First-principles data

According to r2SCAN+rVV10, the reaction Si-O + H2S → Si-SH + H-O of one molecule with one Si-O bond in La₂Si₂O₇ (amorphous) (at one 1.61 Å bond picked for a low transition state, with the attacked Si bonded to 4 O, and the leaving O to 1 Si and 2 La at angles of 99° and 109° to the bond, with the molecule beside it, before it reacts) (remark: a learned potential made the glass; other bonds change too) has a Bader atomic charge Q of the attacked silicon centre of 3.20 e, a net atomic charge of the leaving O from Bader analysis of -1.52 e, a Bader charge on the S atom of the molecule of 0.01 e and a QTAIM charge of the transferred H atom of -0.03 e.
At the r2SCAN+rVV10 level, the reaction Si-C + H2S → Si-SH + H-C of one molecule with one Si-C bond in amorphous SiC:H dielectric whose H atomic fraction is 42% (represented by Si₄₀C₄₄H₆₀) (at one 1.89 Å bond picked for a low product, with the attacked Si bonded to 4 C, and the leaving C to 1 H and 3 Si at angles of 84°, 113° and 116° to the bond, at the transition state) (remark: the glass is a bond-switching model; the highest of 2 saddles) shows a Bader atomic charge Q of the attacked silicon centre of 2.64 e, a net atomic charge of the leaving C from Bader analysis of -1.80 e, a Bader charge on the S atom of the molecule of -0.13 e and a QTAIM charge of the transferred H atom of 0.07 e.